Task: estimate the LC-ωPBE-D3(BJ)/SMD//B3LYP-D4 result for the aqueous cleavage of the Si-Si bond of Si(OH)3-SiH2BH3⁻ (a cluster model of boron-doped silicon) by F⁻ (3 additional explicit water molecules, 1 M etchant, associative mechanism) (remark: this method missed its lab check; continuum solvation is poor at so high a charge).
Answer: Δ‡G at 25 °C (greatest increase from the reactants or any preceding local minimum) 135.7 kJ/mol and log10(k_Eyring/s⁻¹) per bond at 25 °C with 1 mol/L etchant -11.0

Q: What does ωB97M-V/C-PCM//B3LYP-D4 give for the aqueous oxidation of the Si-H bond of Si(SiH3)(PH2)(OH)-H (a cluster model of silicon with phosphorus) by peracetic acid (3 further explicit waters, etchant at 1 mol/L, multistep oxidation) (remark: this method missed its lab check)?
A: The Δ‡G at 25 °C (greatest increase from the reactants or any preceding local minimum) is 124.0 kJ/mol and the log10(k_Eyring/s⁻¹) per bond at 25 °C with 1 mol/L etchant is -8.9.

Task: estimate the ωB97M-V/C-PCM//B3LYP-D4 result for the aqueous cleavage of the Si-N bond of SiF2-NH in the ring SiF2NH(SiH2NH)2 (a cluster model of silicon nitride) by water (associative mechanism in pure water, 3 extra explicit H2O, alternative to the lowest-energy path found) (remark: this method missed its lab check; ωB97M-V's Si-N barriers are far below those from measured etch rates).
Answer: Δ‡G at 25 °C (greatest increase from the reactants or any preceding local minimum) 66.2 kJ/mol

Task: estimate the LC-ωPBE-D3(BJ)/SMD//B3LYP-D4 result for Si-C bond breaking in the Si(OH)3-CH2SiH3 model cluster for SiC or SiCO (etch species: OH⁻, solvent: water) (no further explicit waters, etchant at 1 mol/L, associative path) (remark: this method missed its lab check; with so few waters the separated reactants lie too high, so the etchant seems too reactive).
Answer: Δ‡G at 25 °C (greatest increase from the reactants or any preceding local minimum) 95.2 kJ/mol and log10(k_Eyring/s⁻¹) per bond at 25 °C with 1 mol/L etchant -3.9

Task: estimate the PBE0-D3(BJ)/SMD//B3LYP-D4 result for the aqueous cleavage of the Si-N bond of Si(NHSiH3)(NH2)2-NHSiH3 (a cluster model of silicon nitride) by water (helped by H3PO4) (3 further explicit waters, etchant at 1 mol/L, associative path) (remark: this method missed its lab check; probably overstates the barrier, as another protonated group would leave first; ωB97M-V's Si-N barriers are far below those from measured etch rates).
Answer: Δ‡G at 25 °C (greatest increase from the reactants or any preceding local minimum) 38.9 kJ/mol and log10(k_Eyring/s⁻¹) per bond at 25 °C with 1 mol/L etchant 6.0

Q: What does LC-ωPBE-D3(BJ)/SMD//B3LYP-D4 give for the aqueous SiH2(OH)-Ge(SiH3)3 + F⁻ reaction (Si–Ge cleavage, SiGe cluster model) (3 additional explicit water molecules, 1 M etchant, associative mechanism) (remark: this method missed its lab check; ωB97M-V's barriers for Ge and SiGe are far above those from measured etch rates)?
A: The Δ‡G at 25 °C (greatest increase from the reactants or any preceding local minimum) is 63.5 kJ/mol and the log10(k_Eyring/s⁻¹) per bond at 25 °C with 1 mol/L etchant is 1.7.

Q: What does PBE0-D3(BJ)/SMD//B3LYP-D4 give for the aqueous cleavage of the In-O bond of [In(OH)3-OSi(OH)3]⁻ (a cluster model of a silicate of In) by acid hydrolysis with H3O⁺ (with 3 extra water molecules treated explicitly, 1 mol L⁻¹ etchant, via hydrolysis) (remark: this method missed its lab check; the metal has fewer neighbors than in many solids, so may react far more easily than its film; the metal may hold too few waters; ωB97M-V's barriers on metals are below measured ones; forms with a further bridge, which can be much lower, were left out)?
A: The Δ‡G at 25 °C (greatest increase from the reactants or any preceding local minimum) is 33.4 kJ/mol and the log10(k_Eyring/s⁻¹) per bond at 25 °C with 1 mol/L etchant is 6.9.

Q: What does LC-ωPBE-D3(BJ)/SMD//B3LYP-D4 give for the GaCl2(H2O)-NH2 + H2O2 reaction in water (Ga–N bond oxidation, cluster model of GaN) (explicit solvation by 3 extra waters, 1 molar etchant, oxidation in more than one elementary step) (remark: this method missed its lab check; the metal has fewer neighbors than in many solids, so may react far more easily than its film; the metal may hold too few waters; ωB97M-V's barriers on metals are below measured ones)?
A: The Δ‡G at 25 °C (greatest increase from the reactants or any preceding local minimum) is 194.1 kJ/mol and the log10(k_Eyring/s⁻¹) per bond at 25 °C with 1 mol/L etchant is -21.2.

Task: estimate the PBE0-D3(BJ)/SMD//B3LYP-D4 result for the Zn(OH)(H2O)2-OGa(OH)2(H2O) + OH⁻ reaction in water (Zn-O cleavage, cluster model of In, Ga, Zn or Sn oxide, e.g. IGZO, ITO) (with 3 extra water molecules treated explicitly, 1 mol L⁻¹ etchant, via hydrolysis) (remark: this method missed its lab check; the metal has fewer neighbors than in many solids, so may react far more easily than its film; the metal may hold too few waters; ωB97M-V's barriers on metals are below measured ones; forms with a further bridge, which can be much lower, were left out).
Answer: Δ‡G at 25 °C (greatest increase from the reactants or any preceding local minimum) 30.9 kJ/mol and log10(k_Eyring/s⁻¹) per bond at 25 °C with 1 mol/L etchant 7.4

Q: What does ωB97M-V/SMD//B3LYP-D4 give for Ge–Ge scission by F⁻ in aqueous media (germanium modeled as the GeH(GeH3)(OH)–GeH3 cluster) (adduct-free direct pathway, 1 M etchant, 3 added explicit waters) (remark: this method missed its lab check; ωB97M-V's barriers for Ge and SiGe are far above those from measured etch rates)?
A: The Δ‡G at 25 °C (greatest increase from the reactants or any preceding local minimum) is 126.4 kJ/mol, the log10(k_Eyring/s⁻¹) per bond at 25 °C with 1 mol/L etchant is -9.3 and the log k2 (Eyring, per bond, k2 in M⁻¹ s⁻¹, 25 °C, infinite dilution) is -9.3.

Q: What does r2SCAN-D4/SMD//B3LYP-D4 give for the cleavage of the B–O bond in the [BF3-OH]⁻ anion by aqueous HF (adduct-free direct pathway, 1 M etchant, 3 added explicit waters) (remark: this method missed its lab check)?
A: The Δ‡G at 25 °C (greatest increase from the reactants or any preceding local minimum) is 104.1 kJ/mol and the log10(k_Eyring/s⁻¹) per bond at 25 °C with 1 mol/L etchant is -5.4.

Task: estimate the ωB97M-V/SMD//B3LYP-D4 result for the aqueous cleavage of the Si-O bond of SiF3-OSO2OH (a cluster model of SiO2 in sulfuric acid) by H3PO4 (3 additional explicit water molecules, 1 M etchant, associative mechanism) (remark: this method missed its lab check).
Answer: Δ‡G at 25 °C (greatest increase from the reactants or any preceding local minimum) 37.3 kJ/mol and log10(k_Eyring/s⁻¹) per bond at 25 °C with 1 mol/L etchant 6.3

Q: What does ωB97M-V/SMD//B3LYP-D4 give for the wet-etch step in which aqueous OH⁻ breaks the SiF-Si dimer backbond of the H-capped Si9 cage cut from Si(100) (3 additional explicit water molecules, 1 M etchant, associative mechanism) (remark: this method missed its lab check)?
A: The Δ‡G at 25 °C (greatest increase from the reactants or any preceding local minimum) is 38.2 kJ/mol, the log10(k_Eyring/s⁻¹) per bond at 25 °C with 1 mol/L etchant is 6.1 and the log k2 (Eyring, per bond, k2 in M⁻¹ s⁻¹, 25 °C, infinite dilution) is 6.1.

Q: What does r2SCAN-D4/SMD//B3LYP-D4 give for W–O bond cleavage in WO2(OH)-OWO2OH (a cluster model of WO3) by HF together with H3O⁺ in aqueous solution (3 additional explicit water molecules, 1 M preassociated etchant, incoming ligand binds to the metal first) (remark: this method missed its lab check; the metal has fewer neighbors than in many solids, so may react far more easily than its film; the metal may hold too few waters; ωB97M-V's barriers on metals are below measured ones; forms with a further bridge, which can be much lower, were left out)?
A: The Δ‡G at 25 °C (greatest increase from the reactants or any preceding local minimum) is 52.8 kJ/mol and the lg(k/s⁻¹) per bond from Eyring theory at 25 °C and c(preassociated etchant) = 1 mol/L is 3.5.

Task: estimate the ωB97M-V/C-PCM//B3LYP-D4 result for the aqueous cleavage of the Si-O bond of Si(OH)F2-OSiH3 (a cluster model of SiO2) by acid hydrolysis with H3O⁺ (3 further explicit waters, etchant at 1 mol/L, associative path) (remark: this method missed its lab check; probably too high, as the hydronium must stay beside the bond).
Answer: Δ‡G at 25 °C (greatest increase from the reactants or any preceding local minimum) 83.0 kJ/mol and log10(k_Eyring/s⁻¹) per bond at 25 °C with 1 mol/L etchant -1.8

Q: What does ωB97M-V/C-PCM//B3LYP-D4 give for cleavage of the Si–C bond in SiF3-CH3, a molecular model of low-k organosilicate glass, by the HF2⁻ ion in water (4 additional explicit water molecules, 1 M etchant, associative mechanism) (remark: this method missed its lab check)?
A: The Δ‡G at 25 °C (greatest increase from the reactants or any preceding local minimum) is 113.1 kJ/mol and the log10(k_Eyring/s⁻¹) per bond at 25 °C with 1 mol/L etchant is -7.0.

Task: estimate the ωB97M-V/SMD//B3LYP-D4 result for the aqueous cleavage of the Si-Si bond of Si(OSiH3)(SiH3)(OH)-SiH3 (a cluster model of silicon with oxygen) by HF2⁻ (3 additional explicit water molecules, 1 M etchant, associative mechanism) (remark: this method missed its lab check).
Answer: Δ‡G at 25 °C (greatest increase from the reactants or any preceding local minimum) 47.6 kJ/mol, log10(k_Eyring/s⁻¹) per bond at 25 °C with 1 mol/L etchant 4.5 and log k2 (Eyring, per bond, k2 in M⁻¹ s⁻¹, 25 °C, infinite dilution) 4.5

Task: estimate the PBE0-D3(BJ)/SMD//B3LYP-D4 result for cleavage of the Si–O bond in Si(CH3)(OH)2-OSiH3, a molecular model of low-k organosilicate glass, by aqueous H3PO4 + H3O⁺ (microsolvated by 3 additional waters, 1 M etchant with its components preassociated, direct no-adduct channel other than the lowest identified) (remark: this method missed its lab check).
Answer: Δ‡G at 25 °C (greatest increase from the reactants or any preceding local minimum) 69.0 kJ/mol

Q: What does ωB97M-V/SMD//B3LYP-D4 give for the aqueous cleavage of the Si-Si bond of Si(OH)3-SiH2CH3 (a cluster model of carbon-doped silicon) by OH⁻ (with 3 extra explicit water molecules and 1 M etchant, via an associative route other than the lowest route identified) (remark: this method missed its lab check)?
A: The Δ‡G at 25 °C (greatest increase from the reactants or any preceding local minimum) is 47.4 kJ/mol.

Task: estimate the r2SCAN-D4/SMD//B3LYP-D4 result for Si–N bond cleavage by HF together with H3O⁺ in the silicon nitride cluster model Si(NH2)3-NH2 in aqueous solution (associative route in 1 M pre-associated etchant with 3 extra explicit solvent waters) (remark: this method missed its lab check; ωB97M-V's Si-N barriers are far below those from measured etch rates).
Answer: Δ‡G at 25 °C (greatest increase from the reactants or any preceding local minimum) 33.8 kJ/mol and lg(k/s⁻¹) per bond from Eyring theory at 25 °C and c(preassociated etchant) = 1 mol/L 6.9

Task: estimate the r2SCAN-D4/SMD//B3LYP-D4 result for the reaction of Si(OH)3-H with F⁻ in water that breaks the Si–H bond (3 additional explicit water molecules, 1 M etchant, associative mechanism) (remark: this method missed its lab check).
Answer: Δ‡G at 25 °C (greatest increase from the reactants or any preceding local minimum) 55.9 kJ/mol and log10(k_Eyring/s⁻¹) per bond at 25 °C with 1 mol/L etchant 3.0

Q: What does r2SCAN-D4/SMD//B3LYP-D4 give for hydrolytic Si–Si scission of SiH2(OH)-Si(SiH3)(GeH3)2, a cluster model for SiGe, in water (3 further explicit waters, in pure water, a second alternative to the lowest path found, associative path) (remark: this method missed its lab check; the vibrations don't confirm a saddle)?
A: The Δ‡G at 25 °C (greatest increase from the reactants or any preceding local minimum) is 78.1 kJ/mol.

Task: estimate the ωB97M-V/SMD//B3LYP-D4 result for the aqueous cleavage of the Ga-N bond of [Ga(OH)3-NH2]⁻ (a cluster model of GaN in an alkali) by acid hydrolysis with H3O⁺ (with 3 extra water molecules treated explicitly, 1 mol L⁻¹ etchant, via hydrolysis) (remark: this method missed its lab check; the metal has fewer neighbors than in many solids, so may react far more easily than its film; the metal may hold too few waters; ωB97M-V's barriers on metals are below measured ones).
Answer: Δ‡G at 25 °C (greatest increase from the reactants or any preceding local minimum) 38.9 kJ/mol and log10(k_Eyring/s⁻¹) per bond at 25 °C with 1 mol/L etchant 6.0

Task: estimate the ωB97M-V/C-PCM//B3LYP-D4 result for Si–O bond cleavage in Si(OSiH3)2F-OSiH3 (SiO2 cluster model) by HO2⁻ in aqueous solution with the anion's O–O bond left intact (3 additional explicit water molecules, 1 M etchant, associative mechanism) (remark: this method missed its lab check).
Answer: ΔG‡ at 25 °C (maximum rise in G from the reactants or any prior on- or off-path minimum) 72.7 kJ/mol and log10(k_Eyring/s⁻¹) per bond at 25 °C with 1 mol/L etchant 0.1

Task: estimate the ωB97M-V/C-PCM//B3LYP-D4 result for the aqueous cleavage of the Si-N bond of SiF3-N(SiH3)2 (a cluster model of silicon nitride) by water (helped by HF) (3 further explicit waters, etchant at 1 mol/L, an alternative to the lowest path found, associative path) (remark: this method missed its lab check; a structure keeps a stray imaginary mode; ωB97M-V's Si-N barriers are far below those from measured etch rates).
Answer: Δ‡G at 25 °C (greatest increase from the reactants or any preceding local minimum) 69.9 kJ/mol

Task: estimate the r2SCAN-D4/SMD//B3LYP-D4 result for rupture of the Si–O linkage of Si(OH)F2-OSiH3 (a molecular model of SiO2) on attack by HF together with HCl in water (associative route in 1 M pre-associated etchant with 3 extra explicit solvent waters) (remark: this method missed its lab check).
Answer: Δ‡G at 25 °C (greatest increase from the reactants or any preceding local minimum) 42.3 kJ/mol and lg(k/s⁻¹) per bond from Eyring theory at 25 °C and c(preassociated etchant) = 1 mol/L 5.4

Task: estimate the LC-ωPBE-D3(BJ)/SMD//B3LYP-D4 result for the TaO(OH)2-NHTaO(OH)2 + H3O⁺ acid hydrolysis reaction (aq, Ta–N cleavage, cluster model of oxidized Ta nitride surface) (with 3 extra water molecules treated explicitly, 1 mol L⁻¹ etchant, via hydrolysis) (remark: this method missed its lab check; the metal has fewer neighbors than in many solids, so may react far more easily than its film; the metal may hold too few waters; ωB97M-V's barriers on metals are below measured ones; forms with a further bridge, which can be much lower, were left out).
Answer: Δ‡G at 25 °C (greatest increase from the reactants or any preceding local minimum) 46.2 kJ/mol and log10(k_Eyring/s⁻¹) per bond at 25 °C with 1 mol/L etchant 4.7

Q: What does PBE0-D3(BJ)/SMD//B3LYP-D4 give for Y-O bond breaking by H3PO4(aq) in Y2O3 modeled as an YCl2(H2O)-OY(OH)2(H2O) cluster (3 additional explicit H₂O, etchant at 1 mol L⁻¹, path starting with binding of the new group at the metal center) (remark: this method missed its lab check; the metal has fewer neighbors than in many solids, so may react far more easily than its film; the metal may hold too few waters; ωB97M-V's barriers on metals are below measured ones; forms with a further bridge, which can be much lower, were left out)?
A: The Δ‡G at 25 °C (greatest increase from the reactants or any preceding local minimum) is 41.8 kJ/mol and the log10(k_Eyring/s⁻¹) per bond at 25 °C with 1 mol/L etchant is 5.5.

Q: What does LC-ωPBE-D3(BJ)/SMD//B3LYP-D4 give for the aqueous Si(OH)3-NHBH2 + F⁻ reaction (Si–N cleavage, SiBN cluster model) (3 additional explicit water molecules, 1 M etchant, associative mechanism) (remark: this method missed its lab check; ωB97M-V's Si-N barriers are far below those from measured etch rates)?
A: The Δ‡G at 25 °C (greatest increase from the reactants or any preceding local minimum) is 111.2 kJ/mol and the log10(k_Eyring/s⁻¹) per bond at 25 °C with 1 mol/L etchant is -6.7.

Task: estimate the LC-ωPBE-D3(BJ)/SMD//B3LYP-D4 result for the aqueous cleavage of the Sn-O bond of Sn(OH)3-OZn(OH)(H2O)2 (a cluster model of an oxide of In, Ga, Zn or Sn, such as IGZO or ITO) by F⁻ (3 further explicit waters, etchant at 1 mol/L, a path on which the metal first binds the new group) (remark: this method missed its lab check; the metal has fewer neighbors than in many solids, so may react far more easily than its film; the metal may hold too few waters; ωB97M-V's barriers on metals are below measured ones; forms with a further bridge, which can be much lower, were left out).
Answer: Δ‡G at 25 °C (greatest increase from the reactants or any preceding local minimum) 54.6 kJ/mol and log10(k_Eyring/s⁻¹) per bond at 25 °C with 1 mol/L etchant 3.2

Task: estimate the r2SCAN-D4/SMD//B3LYP-D4 result for the aqueous cleavage of the Ge-S bond of Ge(OH)3-SGeH3 (a cluster model of sulfur-passivated germanium) by H3PO4 (3 additional explicit water molecules, 1 M etchant, associative mechanism) (remark: this method missed its lab check).
Answer: Δ‡G at 25 °C (greatest increase from the reactants or any preceding local minimum) 70.0 kJ/mol and log10(k_Eyring/s⁻¹) per bond at 25 °C with 1 mol/L etchant 0.5

Task: estimate the ωB97M-V/C-PCM//B3LYP-D4 result for aqueous-phase Si–O bond scission in the SiO2 model cluster Si(OSiH3)(OH)2-OSiH3 by H2O with the assistance of ethylenediamine (EDA) (3 additional explicit water molecules, 1 M etchant, associative mechanism) (remark: this method missed its lab check).
Answer: Δ‡G at 25 °C (greatest increase from the reactants or any preceding local minimum) 54.0 kJ/mol and log10(k_Eyring/s⁻¹) per bond at 25 °C with 1 mol/L etchant 3.3